Relaxed structures from a DFT study of these cases:
- MoCl5 adsorbed on a full inhibitor layer of butylsilane (bound by SiH3(nBu) → SiC4H11* + ½ H2; 4.7 per nm²) on bare W(110)
- the reaction W-[C4H11Si]* + MoCl5 → W-MoCl4* + [C4H11Si]Cl at a full inhibitor layer of butylsilane (bound by SiH3(nBu) → SiC4H11* + ½ H2; 4.7 per nm²) on bare W(110)
- the reaction MoCl5 → MoCl4* + Cl* at a full inhibitor layer of butylsilane (bound by SiH3(nBu) → SiC4H11* + ½ H2; 4.7 per nm²) on bare W(110)
- MoCl5 adsorbed on a full inhibitor layer of butylsilane (bound by SiH3(nBu) → SiC4H11* + ½ H2; 4.7 per nm²), less one molecule per cell, on bare W(110)

They can include metastable forms and reference structures, such as a clean host or a free molecule. Learned potentials proposed many of the starting structures, and made any amorphous part.

A slab (C28Cl5H77MoSi7W84, net moment 1.6 μB), relaxed in r2SCAN+rVV10 with the first 42 atoms held:
202
Lattice="12.9382 0 0 -5.9863 11.47 0 0 0 30" pbc="T T F"
W 3.862 0.273 6
W 11.586 0.819 6
W 6.373 1.365 6
W 1.159 1.912 6
W 8.883 2.458 6
W 3.669 3.004 6
W -1.545 3.55 6
W 6.179 4.096 6
W 0.965 4.643 6
W 8.69 5.189 6
W 3.476 5.735 6
W -1.738 6.281 6
W 5.986 6.827 6
W 0.772 7.374 6
W 8.497 7.92 6
W 3.283 8.466 6
W -1.931 9.012 6
W 5.793 9.558 6
W 0.579 10.104 6
W -4.635 10.651 6
W 3.09 11.197 6
W 0 0 8.235
W 7.724 0.546 8.235
W 2.51 1.092 8.235
W 10.235 1.639 8.235
W 5.021 2.185 8.235
W -0.193 2.731 8.235
W 7.531 3.277 8.235
W 2.317 3.823 8.235
W 10.042 4.37 8.235
W 4.828 4.916 8.235
W -0.386 5.462 8.235
W 7.338 6.008 8.235
W 2.124 6.554 8.235
W -3.09 7.101 8.235
W 4.635 7.647 8.235
W -0.579 8.193 8.235
W 7.145 8.739 8.235
W 1.931 9.285 8.235
W -3.283 9.832 8.235
W 4.441 10.378 8.235
W -0.772 10.924 8.235
W 6.361 1.349 10.449
W 5.99 6.824 10.449
W -4.628 10.661 10.439
W 3.858 0.277 10.487
W 11.578 0.82 10.469
W 1.162 1.918 10.454
W 8.873 2.461 10.475
W 3.668 3.008 10.455
W -1.549 3.551 10.451
W 6.197 4.084 10.467
W 0.972 4.642 10.488
W 8.693 5.206 10.459
W 3.485 5.726 10.482
W -1.742 6.282 10.455
W 0.765 7.363 10.45
W 8.483 7.933 10.48
W 3.281 8.464 10.483
W -1.932 9.018 10.478
W 5.799 9.552 10.485
W 0.584 10.098 10.47
W 3.101 11.194 10.472
W 2.5 1.134 12.647
W 7.521 3.274 12.619
W 4.844 4.909 12.647
W 7.156 8.73 12.63
W 7.704 0.574 12.667
W 10.232 1.632 12.724
W 5.039 2.234 12.687
W -0.181 2.725 12.682
W 10.036 4.35 12.667
W -0.393 5.459 12.679
W 7.347 6.019 12.701
W 2.113 6.593 12.688
W -3.089 7.109 12.715
W 4.682 7.668 12.709
W -0.569 8.197 12.696
W 1.921 9.287 12.66
W -3.309 9.859 12.728
W 4.438 10.358 12.742
W -0.782 10.92 12.711
W -5.965 11.453 12.656
W 2.348 3.842 12.785
H 10.025 4.231 14.448
H 6.944 11.297 14.438
H 7.732 0.774 14.464
H 10.281 1.748 14.517
H 5.112 2.212 14.523
H -0.33 5.584 14.484
H 7.282 5.777 14.505
Si 3.799 6.127 14.546
H 2.219 6.805 14.512
H 4.585 7.654 14.55
H -0.484 8.387 14.504
H -3.426 9.804 14.524
H -0.727 11.073 14.543
Si 4.078 0.836 14.561
Si 11.962 1.261 14.584
H 2.239 3.778 14.607
Si 0.547 4.115 14.632
Si 8.999 5.624 14.588
Si -2.212 8.532 14.603
H 4.416 10.36 14.565
Si 2.764 10.845 14.571
H 5.932 5.037 16.113
H 9.678 3.307 16.306
C 3.803 0.878 16.414
C 11.804 0.927 16.427
H 3.3 4.772 16.431
C 9.087 5.391 16.446
C 3.884 5.697 16.366
H 6.706 10.429 16.427
C 2.528 10.751 16.421
C 0.408 4.29 16.502
C -2.259 8.61 16.474
H 2.957 0.223 16.648
H 10.783 0.569 16.587
H 3.456 1.897 16.623
H 1.445 10.65 16.559
H 7.985 3.535 16.695
H -0.676 4.244 16.693
H 0.697 5.321 16.745
H 0.883 0.238 16.785
H -2.879 5.793 16.759
H -0.895 6.962 16.832
H -3.202 8.135 16.774
H 2.88 8.658 16.766
H -2.362 9.656 16.775
H 8.767 0.254 16.86
C 8.992 3.927 16.898
C 5.298 5.443 16.91
H 8.326 5.998 16.948
H 4.329 9.632 16.895
H 11.871 1.872 16.974
H 1.095 2.294 17.029
H 3.35 6.443 16.962
H -0.168 8.542 17.01
C 6.808 11.374 16.977
H 5.843 1.199 17.077
C 3.257 9.619 17.137
H -0.641 10.987 17.083
H 5.746 6.396 17.212
C -1.086 7.973 17.216
C 5 0.534 17.304
C 1.146 3.315 17.42
H 2.21 3.567 17.445
H 4.958 3.488 17.709
C 5.309 4.46 18.081
H 10.001 1.715 18.408
C 9.32 3.781 18.378
H 6.342 4.308 18.412
H 7.791 9.279 18.463
C 6.632 11.109 18.466
H 10.32 4.194 18.561
C 3.072 9.697 18.648
H 5.658 10.638 18.634
H 8.264 1.92 18.672
C -1.342 7.917 18.717
C 4.644 0.63 18.785
C 0.609 3.34 18.85
C 9.248 2.35 18.882
H -0.427 2.98 18.853
H -2.211 7.278 18.909
H 2.001 9.743 18.869
H -4.225 10.711 18.909
H 3.754 0.018 18.972
H 12.589 0.588 19.009
H 4.355 1.661 19.017
H 8.631 4.398 18.958
H 3.418 5.013 19.018
C -5.198 10.223 19.01
H 3.487 10.644 19.011
H 3.236 7.583 19.078
H -1.633 8.912 19.071
H 0.562 4.376 19.198
H 0.149 6.417 19.181
H 4.773 8.445 19.166
C 4.474 4.89 19.277
H 1.6 1.501 19.449
H 0.716 8.074 19.382
C 3.702 8.524 19.379
C -0.147 7.416 19.51
H 0.037 10.606 19.528
H 6.666 0.783 19.563
C 5.766 0.183 19.708
H 4.837 5.837 19.679
C 1.456 2.52 19.812
Cl 7.526 6.823 19.773
H 2.444 2.967 19.935
H 9.398 2.309 19.962
H 4.543 4.156 20.081
H 7.604 9.979 20.063
H 3.584 8.616 20.46
H -0.38 7.362 20.574
H 5.475 0.274 20.755
H 0.993 2.461 20.798
Cl 7.435 4.083 21.494
Cl -2.362 5.043 21.469
Mo 8.608 6.131 21.66
Cl -3.203 8.2 21.707
Cl 7.747 6.496 23.688

A slab (C28Cl5H77MoSi7W84, net moment 1 μB), relaxed in r2SCAN+rVV10 with the first 42 atoms held:
202
Lattice="12.9382 0 0 -5.9863 11.47 0 0 0 30" pbc="T T F"
W 3.862 0.273 6
W 11.586 0.819 6
W 6.373 1.365 6
W 1.159 1.912 6
W 8.883 2.458 6
W 3.669 3.004 6
W -1.545 3.55 6
W 6.179 4.096 6
W 0.965 4.643 6
W 8.69 5.189 6
W 3.476 5.735 6
W -1.738 6.281 6
W 5.986 6.827 6
W 0.772 7.374 6
W 8.497 7.92 6
W 3.283 8.466 6
W -1.931 9.012 6
W 5.793 9.558 6
W 0.579 10.104 6
W -4.635 10.651 6
W 3.09 11.197 6
W 0 0 8.235
W 7.724 0.546 8.235
W 2.51 1.092 8.235
W 10.235 1.639 8.235
W 5.021 2.185 8.235
W -0.193 2.731 8.235
W 7.531 3.277 8.235
W 2.317 3.823 8.235
W 10.042 4.37 8.235
W 4.828 4.916 8.235
W -0.386 5.462 8.235
W 7.338 6.008 8.235
W 2.124 6.554 8.235
W -3.09 7.101 8.235
W 4.635 7.647 8.235
W -0.579 8.193 8.235
W 7.145 8.739 8.235
W 1.931 9.285 8.235
W -3.283 9.832 8.235
W 4.441 10.378 8.235
W -0.772 10.924 8.235
W 0.77 7.36 10.427
W -1.916 9.031 10.434
W 3.876 0.277 10.459
W 11.595 0.807 10.477
W 6.369 1.36 10.452
W 1.152 1.904 10.462
W 8.883 2.464 10.454
W 3.669 3.004 10.474
W -1.557 3.544 10.468
W 6.162 4.122 10.473
W 0.97 4.634 10.465
W 8.669 5.197 10.48
W 3.475 5.729 10.491
W -1.755 6.273 10.461
W 5.987 6.834 10.511
W 8.488 7.909 10.475
W 3.287 8.461 10.452
W 5.793 9.562 10.5
W 0.581 10.111 10.451
W -4.627 10.646 10.454
W 3.099 11.197 10.493
W 7.52 3.233 12.591
W -0.381 5.451 12.648
W -3.036 7.174 12.595
W -0.528 8.158 12.647
W 1.909 9.249 12.612
W -3.246 9.81 12.607
W 7.71 0.509 12.69
W 2.5 1.104 12.676
W 10.221 1.642 12.683
W 5.05 2.214 12.661
W -0.228 2.737 12.68
W 4.819 4.896 12.727
W 2.122 6.586 12.666
W 4.607 7.695 12.703
W -0.764 10.916 12.706
W 2.29 3.78 12.773
W 10.062 4.402 12.777
W 7.322 6.07 12.798
W 7.124 8.732 12.76
W 4.398 10.405 12.752
W -5.933 11.447 12.753
H 1.447 0.423 13.996
H 2.527 2.368 14.021
H 7.203 2.927 14.345
H 10.413 3.859 14.434
H -0.311 8.277 14.441
H -3.249 9.843 14.401
H 7.82 0.491 14.529
H 10.035 1.576 14.49
Si 8.93 2.935 14.538
H -0.285 5.634 14.45
Cl 9.209 6.013 14.545
H 2.199 6.734 14.513
H 4.367 7.791 14.525
Si -1.981 8.754 14.51
Si 4.078 0.768 14.563
Si 11.917 1.222 14.569
H 4.98 2.154 14.569
Si 0.497 4.132 14.647
Si 3.02 5.264 14.635
Si 2.523 10.432 14.645
H 4.164 10.499 14.643
H -0.699 11.072 14.577
Cl 6.108 5.295 14.838
Mo 6.068 7.707 15.012
Cl 7.242 9.83 14.99
C 3.383 0.669 16.3
H -3.263 11.263 16.258
C 11.532 1.038 16.425
H 2.696 1.524 16.355
C 8.859 3.253 16.383
H 8.446 4.271 16.44
C -2.174 8.734 16.374
H 10.518 0.623 16.45
C 0.188 4.352 16.513
C 3.436 5.449 16.465
H 0.648 8.656 16.517
H -3.211 9.047 16.545
C 2.03 10.317 16.461
H -0.908 4.303 16.596
H 3.963 6.402 16.57
H 1.221 11.047 16.585
H 0.427 5.403 16.718
H 2.327 8.2 16.742
H 11.44 2.066 16.797
H 9.886 3.336 16.755
H 5.227 4.273 16.838
H -2.544 6.641 16.763
Cl 7.614 7.116 16.838
H -1.536 9.532 16.773
H 3.752 3.361 16.945
Cl 4.822 8.69 16.865
H 6.999 2.322 16.965
H 2.473 5.611 16.963
C 1.584 8.958 16.996
H -0.891 7.135 17.086
H 2.875 10.667 17.061
H 0.535 0.48 17.236
H 8.407 1.312 17.216
C 4.194 4.331 17.187
C -1.935 7.452 17.169
H 6.324 10.646 17.185
C 8.048 2.34 17.29
C 12.417 0.239 17.387
H 0.576 2.418 17.398
H 1.929 3.505 17.462
H -0.932 11.364 17.471
C 4.23 0.61 17.569
C 0.846 3.461 17.562
H 4.7 1.582 17.75
C 1.422 9.012 18.515
C -2.324 7.658 18.633
H -3.053 10.694 18.561
H 9.871 0.393 18.666
C 8.134 2.79 18.746
C 4.216 4.537 18.702
H 4.785 6.641 18.731
H 0.46 7.081 18.718
H -3.313 8.126 18.656
C 3.348 0.22 18.755
C 12.036 0.486 18.848
H 2.491 0.902 18.785
H 7.786 3.826 18.822
H 6.139 5.538 18.822
H 0.552 9.632 18.768
H 2.294 9.522 18.938
H 9.189 2.799 19.047
C 0.465 3.878 18.982
H 9.868 5.659 18.956
H 2.207 7.057 18.98
H 12.054 1.56 19.054
H -0.623 3.803 19.095
H 3.194 4.713 19.052
H 0.704 4.939 19.105
C 1.295 7.636 19.148
H -1.629 8.367 19.101
H 4.643 10.322 19.073
H 4.549 3.607 19.18
C 5.108 5.686 19.151
C 4.688 11.399 19.243
H 6.276 1.914 19.41
C -2.372 6.36 19.423
H 12.803 0.03 19.484
H -1.393 5.882 19.466
H 7.668 0.857 19.616
C 7.333 1.896 19.678
H 2.239 3.145 20.005
C 4.055 0.23 20.101
H 0.882 2.03 20.061
C 1.153 3.085 20.088
H -1.036 11.073 20.086
H 5.106 5.778 20.239
H 1.129 7.696 20.226
H 10.464 0.122 20.297
H 4.364 1.24 20.381
H -2.706 6.528 20.449
H 7.418 2.215 20.718
H -2.587 11.327 20.89
H 0.874 3.472 21.07

A slab (C28H77Si7W84), relaxed in r2SCAN+rVV10 with the first 42 atoms held:
196
Lattice="12.9382 0 0 -5.9863 11.47 0 0 0 27.5" pbc="T T F"
W 3.862 0.273 6
W 11.586 0.819 6
W 6.373 1.365 6
W 1.159 1.912 6
W 8.883 2.458 6
W 3.669 3.004 6
W -1.545 3.55 6
W 6.179 4.096 6
W 0.965 4.643 6
W 8.69 5.189 6
W 3.476 5.735 6
W -1.738 6.281 6
W 5.986 6.827 6
W 0.772 7.374 6
W 8.497 7.92 6
W 3.283 8.466 6
W -1.931 9.012 6
W 5.793 9.558 6
W 0.579 10.104 6
W -4.635 10.651 6
W 3.09 11.197 6
W 0 0 8.235
W 7.724 0.546 8.235
W 2.51 1.092 8.235
W 10.235 1.639 8.235
W 5.021 2.185 8.235
W -0.193 2.731 8.235
W 7.531 3.277 8.235
W 2.317 3.823 8.235
W 10.042 4.37 8.235
W 4.828 4.916 8.235
W -0.386 5.462 8.235
W 7.338 6.008 8.235
W 2.124 6.554 8.235
W -3.09 7.101 8.235
W 4.635 7.647 8.235
W -0.579 8.193 8.235
W 7.145 8.739 8.235
W 1.931 9.285 8.235
W -3.283 9.832 8.235
W 4.441 10.378 8.235
W -0.772 10.924 8.235
W 6.167 4.088 10.427
W 8.665 5.195 10.444
W -1.747 6.283 10.448
W 0.766 7.362 10.445
W -4.611 10.654 10.442
W 3.873 0.268 10.471
W 11.585 0.808 10.484
W 6.376 1.354 10.467
W 1.162 1.921 10.466
W 8.878 2.455 10.459
W 3.665 2.992 10.467
W -1.545 3.537 10.458
W 0.971 4.639 10.482
W 3.469 5.717 10.473
W 5.982 6.829 10.48
W 8.49 7.936 10.463
W 3.303 8.461 10.49
W -1.926 9.019 10.47
W 5.8 9.568 10.492
W 0.589 10.1 10.463
W 3.108 11.2 10.516
W 7.49 3.295 12.643
W 10.027 4.458 12.641
W 4.846 4.888 12.626
W 7.333 6.039 12.627
W 7.15 8.729 12.643
W 1.907 9.247 12.641
W 7.719 0.537 12.713
W 2.489 1.108 12.699
W 5.055 2.205 12.676
W -0.241 2.744 12.7
W -0.392 5.46 12.664
W 2.12 6.578 12.695
W -3.121 7.095 12.658
W 4.644 7.61 12.703
W -0.572 8.186 12.678
W -3.295 9.801 12.697
W -0.771 10.913 12.675
W -5.938 11.437 12.669
W 10.196 1.696 12.756
W 2.339 3.814 12.801
W 4.461 10.374 12.836
H 6.362 7.399 13.75
H 1.38 0.347 13.981
H 2.481 2.393 14.058
H 10.071 4.743 14.418
Si 11.846 1.003 14.526
H 7.407 3.214 14.479
H -0.295 5.612 14.48
Si 3.481 5.563 14.535
H 2.291 6.819 14.512
H -0.507 8.361 14.5
H -3.316 9.779 14.508
H -0.725 10.999 14.541
H 7.738 0.499 14.552
Si 4.094 0.715 14.56
H 10.024 1.645 14.551
H 5.012 2.105 14.581
Si 9.092 3.244 14.55
Si 0.587 4.186 14.609
Si -2.219 8.464 14.561
Si 2.58 10.499 14.628
H 4.275 10.323 14.674
H 5.828 4.743 16.058
C 3.515 0.517 16.334
H -3.071 11.07 16.286
C 11.751 0.823 16.407
C 9.18 3.388 16.414
C 3.945 5.757 16.356
H 4.34 6.779 16.41
H 1.435 8.347 16.42
C -2.3 8.432 16.436
H 2.793 1.318 16.505
C 0.579 4.356 16.493
H 6.293 10.202 16.466
C 2.269 10.345 16.482
H 8.909 4.432 16.621
H -2.579 6.299 16.633
H 1.337 10.901 16.645
H -5.278 11.284 16.572
H 10.701 0.673 16.677
H 10.235 3.29 16.698
H 0.864 5.4 16.683
H -3.319 8.736 16.707
H 4.602 3.75 16.802
H -0.469 4.279 16.813
C 5.021 4.764 16.802
H -1.625 9.205 16.821
H 8.49 1.414 16.941
H -0.884 1.768 16.873
H 2.48 3.427 16.897
H -0.929 6.825 16.877
C 6.633 11.141 16.922
H 7.251 2.639 17.019
H 3.077 5.722 17.022
H 3.086 8.417 17.004
C 2.121 8.935 17.044
H 3.042 10.876 17.047
C -1.971 7.092 17.086
H 1.109 2.396 17.242
C 8.31 2.45 17.238
C 1.467 3.43 17.316
H -0.633 11.285 17.272
C 4.477 0.426 17.519
H 7.327 6.199 17.473
H 4.866 1.423 17.758
H 5.954 7.219 17.894
C 5.604 5.084 18.179
C 6.501 6.317 18.182
C 6.631 11.003 18.444
H 6.182 4.222 18.529
H 0.876 6.937 18.529
C 1.614 8.968 18.482
H 0.625 9.444 18.493
H -2.44 10.247 18.527
C -2.209 7.121 18.593
H 4.886 9.723 18.573
C 8.565 2.586 18.735
H 7.36 10.235 18.726
C -2.22 11.298 18.735
H 2.792 0.313 18.838
C 1.534 3.85 18.782
H 1.869 4.891 18.825
H -2.55 4.993 18.815
H -3.246 7.428 18.777
H 4.533 11.431 18.847
H 0.035 0.471 18.891
H 9.623 2.377 18.933
H 4.787 5.215 18.899
H 8.402 3.628 19.037
H -1.577 7.897 19.042
C 5.269 10.643 19.026
H -0.894 5.494 19.149
C 1.529 7.589 19.113
H 2.269 9.613 19.081
H 3.444 2.898 19.172
H 0.525 3.84 19.207
H 6.931 6.495 19.17
H 2.516 7.119 19.154
H 7.825 0.619 19.261
C -1.94 5.782 19.263
H 6.629 1.9 19.411
C 7.684 1.661 19.559
C 2.456 2.99 19.633
H 2.053 1.984 19.759
H -0.457 10.961 19.96
C -1.449 11.411 20.041
H 1.133 7.626 20.131
H 5.324 10.488 20.105
H 4.673 0.985 20.332
H -2.163 5.811 20.332
H 7.896 1.737 20.628
H 2.592 3.418 20.628
H -1.978 10.907 20.853

A slab (C24Cl4H66MoSi6W84, net moment 0.7 μB), relaxed in r2SCAN+rVV10 with the first 42 atoms held:
185
Lattice="12.9382 0 0 -5.9863 11.47 0 0 0 30" pbc="T T F"
W 3.862 0.273 6
W 11.586 0.819 6
W 6.373 1.365 6
W 1.159 1.912 6
W 8.883 2.458 6
W 3.669 3.004 6
W -1.545 3.55 6
W 6.179 4.096 6
W 0.965 4.643 6
W 8.69 5.189 6
W 3.476 5.735 6
W -1.738 6.281 6
W 5.986 6.827 6
W 0.772 7.374 6
W 8.497 7.92 6
W 3.283 8.466 6
W -1.931 9.012 6
W 5.793 9.558 6
W 0.579 10.104 6
W -4.635 10.651 6
W 3.09 11.197 6
W 0 0 8.235
W 7.724 0.546 8.235
W 2.51 1.092 8.235
W 10.235 1.639 8.235
W 5.021 2.185 8.235
W -0.193 2.731 8.235
W 7.531 3.277 8.235
W 2.317 3.823 8.235
W 10.042 4.37 8.235
W 4.828 4.916 8.235
W -0.386 5.462 8.235
W 7.338 6.008 8.235
W 2.124 6.554 8.235
W -3.09 7.101 8.235
W 4.635 7.647 8.235
W -0.579 8.193 8.235
W 7.145 8.739 8.235
W 1.931 9.285 8.235
W -3.283 9.832 8.235
W 4.441 10.378 8.235
W -0.772 10.924 8.235
W 6.359 1.354 10.438
W -1.719 6.275 10.445
W 0.772 7.351 10.449
W 3.863 0.279 10.47
W 11.594 0.814 10.485
W 1.158 1.896 10.466
W 8.871 2.459 10.461
W 3.664 3.003 10.45
W -1.549 3.56 10.472
W 6.2 4.091 10.453
W 0.976 4.633 10.489
W 8.703 5.195 10.494
W 3.482 5.733 10.48
W 6.005 6.836 10.474
W 8.489 7.918 10.454
W 3.281 8.461 10.453
W -1.934 9.024 10.474
W 5.792 9.571 10.476
W 0.577 10.106 10.453
W -4.643 10.643 10.503
W 3.092 11.204 10.468
W 5.055 2.275 12.628
W 7.505 3.233 12.619
W 4.855 4.938 12.627
W 1.931 9.276 12.622
W 7.707 0.563 12.671
W 2.495 1.099 12.683
W 10.223 1.658 12.661
W -0.203 2.735 12.678
W 2.351 3.817 12.735
W 10.006 4.385 12.653
W 7.374 6.049 12.723
W 2.116 6.553 12.714
W -3.057 7.117 12.654
W 4.627 7.687 12.664
W -0.58 8.21 12.679
W 7.125 8.704 12.727
W -3.262 9.805 12.657
W 4.386 10.39 12.687
W -0.775 10.926 12.731
W -0.439 5.452 12.769
W -5.947 11.453 12.841
H 1.13 7.979 13.735
H 1.444 0.404 14.047
H -0.608 9.5 13.968
H 7.853 0.681 14.499
H 10.151 1.724 14.465
H 5.176 2.284 14.464
H 4.509 7.742 14.498
H 4.305 10.53 14.532
H -0.664 11.286 14.52
Si 4.106 0.986 14.567
Si 11.82 1.464 14.611
H 2.367 3.838 14.563
Si 0.67 3.98 14.611
Cl 8.298 4.382 14.603
H -0.574 5.476 14.575
Si 3.922 6.151 14.557
H 2.279 6.496 14.566
Si 2.649 10.633 14.578
Si -1.605 6.984 14.663
Mo 8.627 7.848 14.754
Cl 6.812 9.677 14.957
Cl -3.055 9.75 15.304
H 6.116 4.91 16.039
H 4.816 3.775 16.235
C 3.953 1.001 16.447
C 4.223 5.85 16.392
H 0.112 7.14 16.383
C -0.963 7.339 16.416
C 2.531 10.478 16.447
C 11.637 1.391 16.504
C 0.675 4.346 16.455
H 1.03 5.38 16.536
H -1.052 8.429 16.473
C 5.218 4.715 16.628
H 4.318 9.254 16.584
H 2.972 0.603 16.722
H 10.564 1.277 16.693
H 3.954 2.054 16.742
Cl 7.808 6.897 16.744
H 2.82 8.364 16.748
H 1.469 10.392 16.696
H -0.367 4.373 16.792
H 4.645 6.781 16.782
H 6.034 0.689 16.905
H -1.055 2.397 16.864
H 3.28 5.68 16.924
H -0.898 10.685 16.883
H 2.871 11.421 16.894
H 0.524 0.305 16.964
C 3.316 9.301 17.029
H 2.568 3.527 17.061
H 6.021 10.83 17.124
C 5.063 0.267 17.191
C 12.421 0.354 17.307
H 1.24 2.412 17.269
H -2.441 6.007 17.335
C 1.52 3.466 17.369
C -1.647 6.699 17.639
H 6.533 2.606 17.791
H 7.669 3.953 17.776
H -2.957 8.36 18.01
C 5.616 4.552 18.088
H -0.918 6.103 18.198
C 6.766 3.567 18.257
H 5.91 5.527 18.488
C 3.449 9.386 18.547
C -2.252 7.742 18.575
C 4.901 0.34 18.705
H 4.745 4.231 18.672
H 5.245 8.175 18.692
C 12.395 0.618 18.807
C 1.398 3.892 18.83
H 3.924 10.342 18.799
H 1.718 4.938 18.922
H -1.455 8.412 18.919
H 4.815 1.389 19.007
H -0.164 1.624 19.009
H 3.757 7.282 18.992
H 2.451 9.418 18.997
H -2.031 11.332 18.984
H 0.34 3.878 19.117
C 4.253 8.242 19.15
H 7.002 0.184 19.207
H 11.357 0.614 19.159
H 0.174 10.107 19.16
H -4.671 11.06 19.236
H 6.994 3.383 19.309
H 9.161 6.473 19.428
H 6.839 10.047 19.403
C 0.072 11.157 19.445
H 3.271 3.077 19.557
C -5.712 11.055 19.572
H 1.914 1.97 19.702
C 2.205 3.02 19.782
C -2.963 7.117 19.766
H 4.388 8.374 20.225
H -2.276 6.51 20.361
H -3.389 7.878 20.422
H -0.066 11.197 20.527
H -5.718 11.244 20.647
H 2.068 3.328 20.82

A molecule (C4ClH11Si), relaxed in r2SCAN+rVV10:
17
C4ClH11Si
Si 0.16 1.192 -2.503
H 0.393 0.736 -3.893
H -1.11 1.953 -2.435
C -0.297 -0.586 2.561
C -0.068 -1.004 1.115
C -0.068 0.182 0.157
C 0.16 -0.226 -1.301
H 0.478 0.107 2.895
H -0.288 -1.446 3.233
H -1.26 -0.084 2.676
H -0.841 -1.716 0.806
H 0.887 -1.533 1.027
H 0.707 0.892 0.464
H -1.021 0.716 0.246
H 1.109 -0.765 -1.4
H -0.62 -0.927 -1.624
Cl 1.679 2.507 -2.025

A slab (C24Cl5H66MoSi6W84, net moment 0.8 μB), relaxed in r2SCAN+rVV10 with the first 42 atoms held:
186
Lattice="12.9382 0 0 -5.9863 11.47 0 0 0 27.5" pbc="T T F"
W 3.862 0.273 6
W 11.586 0.819 6
W 6.373 1.365 6
W 1.159 1.912 6
W 8.883 2.458 6
W 3.669 3.004 6
W -1.545 3.55 6
W 6.179 4.096 6
W 0.965 4.643 6
W 8.69 5.189 6
W 3.476 5.735 6
W -1.738 6.281 6
W 5.986 6.827 6
W 0.772 7.374 6
W 8.497 7.92 6
W 3.283 8.466 6
W -1.931 9.012 6
W 5.793 9.558 6
W 0.579 10.104 6
W -4.635 10.651 6
W 3.09 11.197 6
W 0 0 8.235
W 7.724 0.546 8.235
W 2.51 1.092 8.235
W 10.235 1.639 8.235
W 5.021 2.185 8.235
W -0.193 2.731 8.235
W 7.531 3.277 8.235
W 2.317 3.823 8.235
W 10.042 4.37 8.235
W 4.828 4.916 8.235
W -0.386 5.462 8.235
W 7.338 6.008 8.235
W 2.124 6.554 8.235
W -3.09 7.101 8.235
W 4.635 7.647 8.235
W -0.579 8.193 8.235
W 7.145 8.739 8.235
W 1.931 9.285 8.235
W -3.283 9.832 8.235
W 4.441 10.378 8.235
W -0.772 10.924 8.235
W 11.567 0.823 10.447
W -1.54 3.557 10.446
W -1.744 6.282 10.431
W 5.987 6.818 10.45
W 0.781 7.364 10.439
W -1.937 9.016 10.447
W 3.858 0.266 10.489
W 6.38 1.354 10.467
W 1.157 1.937 10.463
W 8.87 2.458 10.493
W 3.663 3 10.463
W 6.203 4.078 10.463
W 0.981 4.647 10.48
W 8.679 5.184 10.474
W 3.483 5.732 10.479
W 8.472 7.931 10.482
W 3.283 8.469 10.493
W 5.792 9.55 10.487
W 0.586 10.092 10.475
W -4.627 10.669 10.46
W 3.1 11.2 10.505
W 0.027 0.014 12.592
W 10.029 4.382 12.632
W 4.849 4.893 12.639
W -0.414 5.484 12.646
W -0.566 8.192 12.613
W 7.743 0.527 12.664
W 2.523 1.124 12.718
W 10.289 1.631 12.69
W 5.036 2.229 12.665
W -0.232 2.781 12.687
W 7.344 6.008 12.707
W 2.113 6.587 12.712
W -3.093 7.095 12.707
W 4.697 7.649 12.688
W 7.16 8.709 12.661
W 1.904 9.259 12.666
W -3.284 9.767 12.747
W -0.836 10.95 12.671
W 7.539 3.224 12.767
W 2.361 3.848 12.762
W 4.461 10.364 12.785
H 0.754 1.445 13.669
H 6.216 10.223 13.684
H 9.963 4.28 14.449
H -0.427 5.677 14.438
H -0.354 8.39 14.384
H 5.098 2.345 14.484
H 7.311 5.767 14.53
Si 3.854 6.111 14.539
H 2.261 6.87 14.511
H 4.68 7.6 14.525
Si -4.505 11.048 14.524
H -1.059 11.007 14.515
Si 4.114 0.968 14.643
H 2.31 3.754 14.582
Si 0.704 4.406 14.561
Si 9.02 5.659 14.595
Si -2.059 8.346 14.581
H -3.222 9.816 14.566
Cl 1.413 10.65 14.813
Mo 9.24 0.773 14.918
Cl 11.314 2.069 15.043
Cl 7.681 2.72 15.202
Cl 4.412 10.191 15.272
H 6.81 9.047 16.015
H 5.373 4.243 16.098
H -0.057 0.115 16.251
C -5.141 10.961 16.285
C 0.474 4.384 16.423
C 3.866 5.759 16.386
C -1.823 8.656 16.43
C 4.127 1.012 16.528
C 9.227 5.81 16.458
H 0.331 8.508 16.462
H -0.607 4.495 16.582
H 2.984 5.138 16.575
H -2.652 6.087 16.561
H -1.807 9.74 16.586
H 8.653 6.701 16.746
H -0.48 6.98 16.704
H 3.77 2.017 16.782
H 0.931 5.297 16.824
C 7.411 9.568 16.774
H 3.346 0.331 16.877
H 0.394 2.287 16.878
H 2.017 2.939 16.865
C 5.114 4.998 16.85
H 5.97 5.68 16.895
H 3.712 6.692 16.939
H -4.631 8.958 16.924
C -0.526 8.043 16.965
H -2.681 8.274 16.987
H -0.136 11.235 16.975
H -4.467 11.442 16.998
H 6.176 1.473 17.083
H 9.465 3.761 17.128
C 0.987 3.159 17.168
C 5.416 0.717 17.298
Cl 9.234 0.891 17.381
H 7.877 4.417 17.419
C 8.94 4.671 17.432
H 5.476 7.847 17.798
H 5.767 10.325 17.93
H 4.049 3.639 18.117
C 6.621 9.655 18.076
C 4.924 4.297 18.196
H 5.782 3.64 18.374
C -0.368 8.202 18.472
H 1.795 8.327 18.484
C 6.137 8.295 18.544
C 0.932 3.324 18.683
H 1.171 6.69 18.718
H 6.973 7.607 18.699
H -0.52 9.253 18.738
C 5.155 0.654 18.802
H 7.252 10.118 18.843
C 9.355 5.035 18.855
H -2.503 5.227 18.872
H -0.074 3.653 18.971
H 1.617 4.127 18.981
H -1.16 7.638 18.98
C 1.001 7.743 18.958
H -1.56 11.326 19.001
H 4.673 1.583 19.123
H 2.267 1.669 19.113
H 8.875 5.979 19.145
H 0.551 1.255 19.187
H 3.905 5.915 19.24
H 0.954 10.99 19.298
C 1.282 2.036 19.414
C 4.739 5.224 19.389
H 7.125 1.249 19.475
H 5.581 8.363 19.481
C 6.421 0.427 19.615
H 9.457 2.992 19.564
H 5.636 5.82 19.563
H 7.922 3.787 19.891
C 9.004 3.942 19.854
H 1.103 7.857 20.038
H 4.537 4.653 20.297
H 1.295 2.175 20.497
H 6.198 0.341 20.68
H 9.339 4.193 20.862
